Compound; Space group; lab value; Method; Remark; Result
Co2PtSi2; P4/mbm; -; DFT (r2SCAN); -; "mean Bader charge (Co) -0.28 e; mean Bader charge (Pt) -0.68 e; mean Bader charge (Si) 0.62 e"
K3PdHS2O6Cl2; Cmc21; density = 2.757 g/cm³ (orthorhombic, single crystal, X-ray density); DFT (r2SCAN); -; density 2.74 g/cm³
Ba3Te2O9; R-3c; -; r²SCAN + spin-orbit coupling; -; r2SCAN gap with the coupling 3.41 eV
Na5Tb4Si4O16F; I-4; -; r²SCAN shifted to the HSE06 gap; 4f levels left out; "onset of direct absorption at 1 per μm 6.97 eV; computed onset above band gap 0.35 eV; onset of direct absorption at 10 per μm 7.70 eV; direct absorption at 589 nm 0.00 per μm; efficiency of an ideal solar cell 0.5 μm thick by direct absorption 0.0 %"
TaFeRuGe; F-43m; -; DFT (r2SCAN); -; "electrons per atom (filled shells, Ge 4s) 1.3; band centre from the Fermi level (filled shells, Ge 4s) -10.35 eV; electrons per atom (filled shells, Ge 4p) 3.0; band centre from the Fermi level (filled shells, Ge 4p) -4.76 eV"
MgCrV(PO4)2(OH)2; P-1; -; r²SCAN+U; -; "energy above hull 0.0 meV/atom; density 3.33 g/cm³"
Ca2NpO5; Cmcm; -; DFT (r2SCAN); -; electron effective mass 5.40 m_e
RbSbF6; R-3; -; DFT (r2SCAN); -; "electron mass (in the ab plane) 0.86 m_e; electron mass (along c) 0.89 m_e"
ordered ZrPdAgIn0.5Al0.5; P-4m2; -; DFT (r2SCAN); -; "field gradient Vzz (Pd) 2.85 ×10²¹ V/m²; field gradient's asymmetry (Pd) 0.73; quadrupole coupling size (Pd) 45.5 MHz; highest NQR line (Pd) 12.6 MHz; field gradient Vzz (Ag) 1.35 ×10²¹ V/m²; field gradient's asymmetry (Ag) 0.84"
La2WO6; P212121; -; DFT (r2SCAN); -; "mean Bader basin volume (La) 18.7 Å³; mean Bader basin volume (W) 8.7 Å³; mean Bader basin volume (O) 14.6 Å³"
Rb3Ag4Br9; R-3m; -; r²SCAN+rVV10; -; "colour CIELAB (L*) 21; colour CIELAB (a*) 0.00; colour CIELAB (b*) -11; colour CIELAB (C*) 11"
ordered Cs0.5K1.5CdSn; Pm; -; DFT (r2SCAN); -; volume 40 Å³/atom
Pb2MgWO6; Fm-3m; Pb2MgWO6 (C2221): density = 9190 kg/m³, or 9.19 g/cm³; DFT (r2SCAN); -; "energy above hull 16 meV/atom; cohesive energy 5.32 eV/atom; density 9.42 g/cm³; formation energy with spin-orbit coupling -2.009 eV/atom"
CrMn2As4; C2/m; -; DFT (r2SCAN); -; formation energy -0.3 eV/atom
Pt2Cu3Ga8; Cmmm; -; DFT (r2SCAN); -; "mean Bader charge (Pt) -1.29 e; mean Bader charge (Cu) -0.27 e; mean Bader charge (Ga) 0.42 e"
HfRhAu; P4/nmm; -; DFT (r2SCAN); -; "shear modulus 46.2 GPa; Young's modulus 127 GPa; Poisson ratio 0.38; density 15.3 g/cm³; hydrostatic bulk modulus 176 GPa; universal anisotropy index 3.4"
Ca2Rh12Si7; P-3; -; DFT (r2SCAN); -; "interband ε2 (0.5 eV) 75; interband ε2 (0.75 eV) 44; interband ε2 (1 eV) 42; interband ε2 (1.25 eV) 34; interband ε2 (1.5 eV) 29; interband ε2 (2 eV) 20"
SnSiSe3; P-31m; -; r²SCAN+rVV10; -; states at Fermi level with spin-orbit coupling 0.38 per eV per atom
La9Sb16Br3; P63/m; -; r²SCAN+rVV10; -; formation energy -1.2 eV/atom
BaCu4As2; R-3m; -; DFT (r2SCAN); -; "absorption of a small sphere in water (400 to 700 nm) 15 μm²/μm³; absorption of a small sphere in water (700 to 1350 nm) 4.4 μm²/μm³"
CrNi6Cu; P4/mmm; -; DFT (r2SCAN); -; "nearest neighbours (Cr–Ni) 2.48 Å; nearest neighbours (Ni–Cu) 2.48 Å; nearest neighbours (Ni–Ni) 2.48 Å"
CaAgAl; P-62m; -; DFT (r2SCAN); -; "mean Bader charge (Ca) 1.35 e; mean Bader charge (Ag) -1.57 e; mean Bader charge (Al) 0.22 e"
Sr3MgPt8; R3m; -; DFT (r2SCAN); -; "colour CIELAB (L*) 80; colour CIELAB (a*) 1; colour CIELAB (b*) 5; colour CIELAB (C*) 5"
SrCa2PbS4; Imma; -; r²SCAN+rVV10; -; "mean Bader charge (Sr) 1.52 e; mean Bader charge (Ca) 1.52 e; mean Bader charge (Pb) 1.05 e; mean Bader charge (S) -1.40 e"